{"formula": "ZnMgTe₂", "sg": "#31", "case": "uniaxial [100] strain of +3%", "xc": "r²SCAN", "total energy per atom referenced to zero strain [meV/atom]": 4.333, "uniaxial stress (+ tensile, − compressive) [GPa]": 1.441}
{"formula": "GaCo₆MgC₂", "sg": "#225", "xc": "r²SCAN", "remark": "doubtful: it includes the strain energy of another functional's geometry", "ΔE_f [eV/atom]": 0.02}
{"formula": "AgCuBa₂Sb₂", "sg": "#187", "case": "uniaxial strain ∥ [112̄0]: +2%, transverse dimensions constant", "xc": "r²SCAN", "total energy per atom referenced to zero strain [meV/atom]": 3.497, "uniaxial stress (+ tensile, − compressive) [GPa]": 1.892}
{"formula": "CaSn2Bi2", "sg": "R-3m", "case": "-3% biaxial strain in the (10-10) plane", "xc": "r²SCAN+SOC", "average DOS within approximately ±0.2 eV of the Fermi level [states/eV per atom]": 0.100}
{"formula": "NaO2Br", "sg": "C2/c", "case": "on the lattice of NaO2Cl", "xc": "v2-sregTM", "CBM effective mass [m_e]": 0.71}
{"formula": "Cd₂Au₂ScY", "sg": "#123", "xc": "M06-SX", "average DOS within approximately ±0.2 eV of the Fermi level [states/eV per atom]": 0.267}
{"formula": "SiBi4Se7", "sg": "P-3m1", "xc": "BEEF-vdW", "ΔE_f [eV/atom]": -0.29}
{"formula": "Cd₃BeMg₂Se₆", "sg": "#156", "xc": "PBEsol", "ΔE_f [eV/atom]": -0.75}